At the HSE06 + SOC level, mobile electrons in Ca₂In₂O₅ (space group Ima2) shows an absolute Seebeck coefficient S(T = 600 K) at doping level N = 1e+18 cm⁻³ of -452 μV K⁻¹, an absolute Seebeck coefficient S(T = 600 K) at doping level N = 1e+19 cm⁻³ of -258 μV K⁻¹ and an absolute Seebeck coefficient S(T = 600 K) at doping level N = 1e+20 cm⁻³ of -97 μV K⁻¹. At the HSE06 + SOC level, electrons in GaAl3N4 (space group P-43m) shows an absolute Seebeck coefficient S(T = 600 K) at doping level N = 1e+18 cm⁻³ of -566 μV K⁻¹, an absolute Seebeck coefficient S(T = 600 K) at doping level N = 1e+19 cm⁻³ of -369 μV K⁻¹, an absolute Seebeck coefficient S(T = 600 K) at doping level N = 1e+20 cm⁻³ of -181 μV K⁻¹ and an absolute Seebeck coefficient S(T = 600 K) at doping level N = 1e+21 cm⁻³ of -56 μV K⁻¹. According to HSE06 + SOC, valence-band holes in Zn(OH)F (zinc hydroxide fluoride) (space group Pnma) has an absolute Seebeck coefficient S(T = 600 K) at doping level N = 1e+18 cm⁻³ of 728 μV K⁻¹, an absolute Seebeck coefficient S(T = 600 K) at doping level N = 1e+19 cm⁻³ of 530 μV K⁻¹, an absolute Seebeck coefficient S(T = 600 K) at doping level N = 1e+20 cm⁻³ of 333 μV K⁻¹ and an absolute Seebeck coefficient S(T = 600 K) at doping level N = 1e+21 cm⁻³ of 146 μV K⁻¹. According to r²SCAN + SOC, electrons in Ag2CuPSe4 (space group I-4) (remark: The undoped crystal's own electrons and holes change the coefficient by 10 μV/K or more up to 10¹⁸ per cm³ at 900 K, and the second set's often at heavier doping and lower temperature too. Those values hang on the gap, and on giving electrons and holes the same relaxation time. r2SCAN usually makes a gap too narrow. HSE06 gives these bands a gap of 1.22 eV) has an absolute Seebeck coefficient S(T = 600 K) at doping level N = 1e+18 cm⁻³ of -305 μV K⁻¹, an absolute Seebeck coefficient S(T = 600 K) at doping level N = 1e+19 cm⁻³ of -140 μV K⁻¹ and an absolute Seebeck coefficient S(T = 600 K) at doping level N = 1e+20 cm⁻³ of -79 μV K⁻¹. At the HSE06 + SOC level, mobile electrons in Sb₂TeS₂ (space group R3m) shows an absolute Seebeck coefficient S(T = 600 K) at doping level N = 1e+18 cm⁻³ of -478 μV K⁻¹, an absolute Seebeck coefficient S(T = 600 K) at doping level N = 1e+19 cm⁻³ of -290 μV K⁻¹ and an absolute Seebeck coefficient S(T = 600 K) at doping level N = 1e+20 cm⁻³ of -124 μV K⁻¹. According to HSE06 + SOC, holes in ZrZn (space group Pm-3m) has an absolute Seebeck coefficient S(T = 600 K) at doping level N = 1e+18 cm⁻³ of 34 μV K⁻¹, an absolute Seebeck coefficient S(T = 600 K) at doping level N = 1e+19 cm⁻³ of 34 μV K⁻¹, an absolute Seebeck coefficient S(T = 600 K) at doping level N = 1e+20 cm⁻³ of 40 μV K⁻¹ and an absolute Seebeck coefficient S(T = 600 K) at doping level N = 1e+21 cm⁻³ of 54 μV K⁻¹. According to HSE06 + SOC, valence-band holes in Ca₂HfSnO₆ (space group P2₁/c) has an absolute Seebeck coefficient S(T = 600 K) at doping level N = 1e+18 cm⁻³ of 860 μV K⁻¹, an absolute Seebeck coefficient S(T = 600 K) at doping level N = 1e+19 cm⁻³ of 662 μV K⁻¹, an absolute Seebeck coefficient S(T = 600 K) at doping level N = 1e+20 cm⁻³ of 464 μV K⁻¹ and an absolute Seebeck coefficient S(T = 600 K) at doping level N = 1e+21 cm⁻³ of 267 μV K⁻¹. According to HSE06 + SOC, valence-band holes in CdSe₂O₅ (space group C2/c) has an absolute Seebeck coefficient S(T = 600 K) at doping level N = 1e+18 cm⁻³ of 767 μV K⁻¹, an absolute Seebeck coefficient S(T = 600 K) at doping level N = 1e+19 cm⁻³ of 569 μV K⁻¹, an absolute Seebeck coefficient S(T = 600 K) at doping level N = 1e+20 cm⁻³ of 371 μV K⁻¹ and an absolute Seebeck coefficient S(T = 600 K) at doping level N = 1e+21 cm⁻³ of 178 μV K⁻¹. According to HSE06 + SOC, holes in Zr(PO4)F (space group C2/c) (remark: The holes are so heavy that they may hop rather than move in bands, which the calculation assumes) has an absolute Seebeck coefficient S(T = 600 K) at doping level N = 1e+18 cm⁻³ of 836 μV K⁻¹, an absolute Seebeck coefficient S(T = 600 K) at doping level N = 1e+19 cm⁻³ of 638 μV K⁻¹, an absolute Seebeck coefficient S(T = 600 K) at doping level N = 1e+20 cm⁻³ of 439 μV K⁻¹ and an absolute Seebeck coefficient S(T = 600 K) at doping level N = 1e+21 cm⁻³ of 241 μV K⁻¹. At the HSE06 + SOC level, mobile electrons in SeO₂ (selenious anhydride) (space group P2₁2₁2₁) shows an absolute Seebeck coefficient S(T = 600 K) at doping level N = 1e+18 cm⁻³ of -758 μV K⁻¹, an absolute Seebeck coefficient S(T = 600 K) at doping level N = 1e+19 cm⁻³ of -560 μV K⁻¹, an absolute Seebeck coefficient S(T = 600 K) at doping level N = 1e+20 cm⁻³ of -362 μV K⁻¹ and an absolute Seebeck coefficient S(T = 600 K) at doping level N = 1e+21 cm⁻³ of -175 μV K⁻¹. At the HSE06 + SOC level, valence-band holes in double perovskite strontium yttrium tantalate (remark: The holes are so heavy that they may hop rather than move in bands, which the calculation assumes) shows an absolute Seebeck coefficient S(T = 600 K) at doping level N = 1e+18 cm⁻³ of 866 μV K⁻¹, an absolute Seebeck coefficient S(T = 600 K) at doping level N = 1e+19 cm⁻³ of 668 μV K⁻¹, an absolute Seebeck coefficient S(T = 600 K) at doping level N = 1e+20 cm⁻³ of 469 μV K⁻¹ and an absolute Seebeck coefficient S(T = 600 K) at doping level N = 1e+21 cm⁻³ of 271 μV K⁻¹. At the HSE06 + SOC level, mobile electrons in LiBF₄ (lithium borofluoride) (space group P3₁21) shows an absolute Seebeck coefficient S(T = 600 K) at doping level N = 1e+18 cm⁻³ of -539 μV K⁻¹, an absolute Seebeck coefficient S(T = 600 K) at doping level N = 1e+19 cm⁻³ of -343 μV K⁻¹, an absolute Seebeck coefficient S(T = 600 K) at doping level N = 1e+20 cm⁻³ of -160 μV K⁻¹ and an absolute Seebeck coefficient S(T = 600 K) at doping level N = 1e+21 cm⁻³ of -42 μV K⁻¹.